Simulation summary

compound	symmetry	system	method	remark	result	experimental value
SrGaSiH	P3m1, No. 156	substitutional germanium on the gallium site, 1 in every 9 substituted	HSE06	-	theoretical widest gap near the Fermi level 0.756 eV; theoretical gap between filled and empty levels 0.000 eV	-
CdAs2 (cadmium diarsenide)	I4_122, No. 98	substitutional silver on the arsenic site, 1 in every 16 substituted	HSE06	-	theoretical widest gap near the Fermi level 0.792 eV; theoretical gap between filled and empty levels 0.792 eV	undoped CdAs2 (tetragonal, I4122): band gap 1.0 eV
ramsdellite TiO2	Pnma	Mg substituting for Ti, 1 in 8	r²SCAN	doubtful	theoretical widest gap near the Fermi level 1.484 eV	undoped TiO2 (phase not stated): band gap 3.05 eV (at T above 800 K)
GeBi4STe6	P-3m1, No. 164	substitutional bromine on the tellurium site (site 3 of 3), 1 in every 18 substituted	HSE06	-	theoretical widest gap near the Fermi level 0.747 eV; theoretical gap between filled and empty levels 0.000 eV	-
BaSc2HfO6 (barium scandium hafnium oxide)	Pmc2_1, No. 26	-	HSE12	-	theoretical widest gap near the Fermi level 5.718 eV; theoretical gap between filled and empty levels 5.718 eV	-
InGa3Al3As7 (indium gallium aluminum arsenide)	R3m, No. 160	-	AM05	-	theoretical widest gap near the Fermi level 0.268 eV; theoretical gap between filled and empty levels 0.268 eV	-
SnTaNbO6 (tin tantalum niobium oxide)	Cm, No. 8	neutral missing oxygen atom (site 4 of 6), supercell of 27 atoms	HSE06	-	theoretical widest gap near the Fermi level 1.647 eV; theoretical gap between filled and empty levels 1.551 eV; net spin moment of the cell 2 μB; largest spin moment on one atom 1.001 μB	-
Mg2VO3 (magnesium vanadium oxide)	C2/m, No. 12	-	SCAN0	-	theoretical widest gap near the Fermi level 4.417 eV; theoretical gap between filled and empty levels 4.417 eV; largest spin moment on one atom 2.602 μB	-